Computed values

When BeZn4Se3Te2 in Imm2 is calculated with PET-OMAD-S+D3(BJ) (machine-learned potential) (remark: without LO-TO splitting), the highest phonon wavenumber at q = 0 (without LO–TO splitting) is 500 cm^-1.
When RuPtNi2Al4 in P4mm is calculated with SevenNet-l3i5 (machine-learned potential) (remark: without LO-TO splitting), the highest phonon wavenumber at q = 0 (without LO–TO splitting) is 378 cm^-1.
When Rh3PtAl4 in P4/mmm is calculated with PBEsol (remark: without LO-TO splitting), the highest phonon wavenumber at q = 0 (without LO–TO splitting) is 398 cm^-1.
We ran optB88-vdW on Cl₂Lu₂Sn in P3̄m1 (remark: without LO-TO splitting) and found that its highest phonon wavenumber at q = 0 (without LO–TO splitting) is 214 cm^-1.
When Y6Al2N in Fm-3m is calculated with PBEsol (remark: without LO-TO splitting), the highest phonon wavenumber at q = 0 (without LO–TO splitting) is 423 cm^-1.
We ran PBEsol on C₄NbTa₂Ti in P4/mmm (remark: without LO-TO splitting) and found that its highest phonon wavenumber at q = 0 (without LO–TO splitting) is 690 cm^-1.
We ran SevenNet-l3i5 (machine-learned potential) on CdPb₂S₅Sn₂ in R3̄m (remark: without LO-TO splitting) and found that its highest phonon wavenumber at q = 0 (without LO–TO splitting) is 253 cm^-1.
We ran PBEsol on Ag₅Br₂F₃ in C2/m (remark: without LO-TO splitting) and found that its highest phonon wavenumber at q = 0 (without LO–TO splitting) is 243 cm^-1.
We ran PBEsol on Rh3Sn in Pm-3m (remark: without LO-TO splitting) and found that its highest phonon wavenumber at q = 0 (without LO–TO splitting) is 221 cm^-1.
We ran SevenNet-0 (machine-learned potential) on HfPd₄Sc₃ in R3̄m (remark: without LO-TO splitting) and found that its highest phonon wavenumber at q = 0 (without LO–TO splitting) is 155 cm^-1.
We ran PET-OMAD-S (machine-learned potential) on As₂BaIr in Cmcm (remark: without LO-TO splitting) and found that its highest phonon wavenumber at q = 0 (without LO–TO splitting) is 220 cm^-1.
We ran PET-MAD-S 1.6 (machine-learned potential) on Ge₇Ta₁₀ in P3̄1m (remark: without LO-TO splitting) and found that its highest phonon wavenumber at q = 0 (without LO–TO splitting) is 298 cm^-1.
When Br₄Cl₂MnTl₂ in I4/mmm is calculated with SevenNet-0 (machine-learned potential) (remark: without LO-TO splitting), the highest phonon wavenumber at q = 0 (without LO–TO splitting) is 383 cm^-1.
We ran PBEsol on Al₂InN₅Sc₂ in Imm2 (remark: without LO-TO splitting) and found that its highest phonon wavenumber at q = 0 (without LO–TO splitting) is 690 cm^-1.
When InZnZr₂ in Pmmm is calculated with WC (remark: without LO-TO splitting), the highest phonon wavenumber at q = 0 (without LO–TO splitting) is 208 cm^-1.
When BiTi₃ in I4/mcm is calculated with PBEsol (remark: without LO-TO splitting), the highest phonon wavenumber at q = 0 (without LO–TO splitting) is 322 cm^-1.